Calculated properties

We ran r²SCAN+rVV10 on one O2 molecule on free-standing graphene with a divacancy (in its physisorption well) (remark: the molecule can also react with the sheet) and found that its out-of-plane distance of the mass center from the middle plane of the sheet is 2.90 Å, its lateral dist. from CoM to defect center is 0.02 Å, its acute angle of the molecular axis to the layer normal is 90 °, its Bader charge of the molecule is -0.03 e, its smallest separation between oxygen in the molecule and carbon in the sheet is 3.17 Å and its O-O bond length in the molecule is 1.227 Å.